HSE06 hybrid DFT run on ScZrN [P-6m2], +1.5% biaxial strain in the (11-20) plane (remark: without LO-TO splitting) finished: highest zone-center phonon frequency = 549 cm-1